CeU₃O₈ (No. 65) by r2SCAN+U -> mean net atomic charge of Ce from Bader analysis 2.22 e, mean net atomic charge of U from Bader analysis 2.70 e, mean net atomic charge of O from Bader analysis -1.29 e
ZrPd7Ga2 (I4/mmm) by DFT (r2SCAN) -> mean atoms-in-molecules (AIM) basin volume for Zr 12.5 Å3, mean atoms-in-molecules (AIM) basin volume for Pd 18.0 Å3, mean atoms-in-molecules (AIM) basin volume for Ga 11.7 Å3